Simulation summary

crystal	symmetry	case	functional	remark	result
transition state of the gas-phase protolysis Co(EtCp)2 + HCOOH → Co(EtCp)(HCOO) + EtCpH	-	quartet path; EtCpH: 1-ethylcyclopentadiene	ωB97X-D3(BJ)	-	magnitude of the imaginary frequency 1255 cm-1; total Hirshfeld charge on the first reactant's atoms 0.10 e; net spin population on the first reactant's atoms 2.95
interstitial H near the interface of amorphous HfO2 on monolayer WS2	-	0.4 Å into the monolayer WS2 from interface 1, bonded to 1 O at charge +1, bonded to 1 Hf at charge -1	TASK	one site in one model; a metastable level in HSE06; its depth differs with its charge; the same calculation in HSE06 missed its lab check	transition level above valence band of monolayer WS2 (0/-1) 0.60 eV
OH-terminated amorphous SiO2 (4.1 OH/nm²)	-	reaction O-H* + O-TiBr3* → (O)2TiBr2* + HBr (later ligand exchange; following O-H* + TiBr4 → O-TiBr3* + HBr; the grafted Ti is bonded to one O and one OH of the surface), surface cell area 1.45 nm²	transition-state theory on ωB97M-V//r2SCAN+rVV10 with a CCSD(T) cluster correction	r2SCAN+rVV10 missed its lab check on barriers; one patch of a glass that a learned potential made	log10 of the rate constant of crossing the barrier in s⁻¹ (100 °C) 3.4; log10 of the rate constant of crossing the barrier in s⁻¹ (200 °C) 5.2; log10 of the rate constant of crossing the barrier in s⁻¹ (300 °C) 6.4; log10 of the rate constant of crossing the barrier in s⁻¹ (400 °C) 7.2
h-BN	P63/mmc, No. 194	Be on the B site, at the measured lattice, charge 0, spin 1/2, about C2v symmetry, nucleus: N with 2 B at 1.44 Å and 1 Be at 1.58 Å, with the most spin	HSE06	-	principal ¹⁴N hyperfine value (smallest in size) -8.35 MHz; principal ¹⁴N hyperfine value (middle in size) -8.43 MHz; principal ¹⁴N hyperfine value (largest in size) 59.7 MHz; core-polarization part of the isotropic ¹⁴N hyperfine coupling -22.2 MHz
a-InGaO (In:Ga = 1:5)	-	In atom (neighbours O at 2.09, 2.12, 2.12, 2.20, 2.22 and 2.62 Å; nearest metal Ga at 2.93 Å; 3.94 Å from the defect) at an O vacancy with one H 3.3 Å away (charge 0; as H on metal; the missing O was bonded to 3 Ga; the metals nearest to the vacant site are Ga at 1.4 Å, Ga at 1.8 Å, Ga at 2.2 Å, Ga at 3.2 Å and Ga at 3.6 Å)	LAK on r2SCAN geometries	a learned potential made the glass; this form is never the stable one in HSE06	net s spin on the atom (in its PAW sphere) 0.001 electrons; net p spin on the atom (in its PAW sphere) 0.000 electrons; net d spin on the atom (in its PAW sphere) 0.000 electrons
OsSi	Pm-3m, No. 221	freestanding nanowire (growth direction [111], diameter 0.94 nm), longitudinal transport at 300 K, one 28-atom Os14Si14 unit per period	PBEsol + non-self-consistent spin-orbit coupling on rescaled r2SCAN geometries	not checked against measurements	ballistic conductance (Fermi level shifted by -0.2 eV) 6.96 G₀; ballistic conductance (Fermi level shifted by -0.1 eV) 7.25 G₀; ballistic conductance (Fermi level shifted by +0.1 eV) 4.67 G₀; ballistic conductance (Fermi level shifted by +0.2 eV) 3.72 G₀
4H-SiC	P63mc	vacancy of Si next to interstitial H, on the hexagonal site of Si, net spin 2 μB at charge -1 and 1 μB at charge -2, in a metastable form at charge -2	HISS	the spin is unsure; such values missed their lab check	emission width at 0 K (hole capture at charge -2) 0.36 eV
gaseous Os(C11H17)(C7H5F6) (C11H17 has SMILES CCc1c(C)c(C)[c-](C)c1C, C7H5F6 has SMILES C=C(C=C([CH2-])C(F)(F)F)C(F)(F)F)	-	from the crystal with space group P21, 2 formula units per primitive cell, hypothetical packing copied from the Ru analogue	rev-vdW-DF2	-	dipole moment 4.62 D; mean Os-C bond length 2.204 Å